DFT results

Cd1 Cu2 S2 Se2 Sn1 [Amm2, No. 38] by GW (G₀W₀@r²SCAN) → computed band gap E_g 0.3 eV
Gd3 O1 [P6_322, No. 182] by PBEsol → formation enthalpy -1.4 eV per atom
As3 Ga1 In3 Sb1 [Cm, No. 8] by TASK (remark: doubtful: the gap is so narrow that the bands may be crossed or inverted) → computed direct gap E_g,dir 0.036 eV
TlHCl2 [P21/m] by rev-vdW-DF2 → lattice constant a 4.671 Å, b-axis lattice constant 4.512 Å, cell length c 9.899 Å, ρ_calc 4.448 g cm⁻³, average nearest-neighbor distance ⟨d_NN⟩ 1.958 Å, β (conventional cell) 98.52 deg
AgScSe2 [P3m1] by DD-RSH-CAM → computed direct gap E_g,dir 2.750 eV
ε-Co3N, under biaxial strain of -0.8% in the (10-10) plane by PBEsol+DMFT → maximum long-time d-shell magnetic moment in the paramagnetic phase 0.494 μ_B, largest instantaneous d-shell magnetic moment 1.548 μ_B, quasiparticle mass renormalization 2.027
BaLaFe4O7 [I-4] by r2SCAN → ρ_calc 5.424 g cm⁻³, average nearest-neighbor distance ⟨d_NN⟩ 2.039 Å, lattice constant a 6.321 Å, cell length c 9.372 Å, mean La-site bond distance (CN = 6) 2.383 Å
Ba2Pt3CuSn4 [P-4m2], +1.5% uniaxial strain along [001] by PET-OMAD-S (machine-learned potential) → cell volume per atom 24 Å³/atom